Simulation summary

Crystal & Symmetry & Method & Result \\
\hline
rock-salt TlBr & Fm-3m & r²SCAN+rVV10 & Tl-s weight at the VB edge 35 % \\
potassium sodium indium telluride KNaIn$_{2}$Te$_{4}$ & I422 & r2SCAN & signed distance to the hull of all other phases (positive above) 10 meV atom⁻¹ \\